{"formula": "tetragonal (P42/nmc) Hf0.5Zr0.5O2 doped with 6.25 at.% Si (cation basis)", "case": "in-plane cell vectors of the polar phase's (001) plane scaled by +2% biaxial strain, own orientation of lowest energy, one special quasi-random Hf15Zr15Si2O64 cell", "xc": "LDA", "remark": "the same calculation in r2SCAN+rVV10 missed its lab check; the tetragonal cell is distorted, and is tetragonal only on average", "ΔE relative to the m-phase film [meV per formula unit]": 38.8}